Simulation summary

Calculations on MgHg3S2Se2 (Fmm2, orthorhombic) with r2SCAN+D3(BJ) yield a theoretical band gap of 0.5 eV.
Calculations on CsCdP (P-6m2, hexagonal) with PET-OMAD-S (machine-learned potential) yield a bulk modulus of 25 GPa.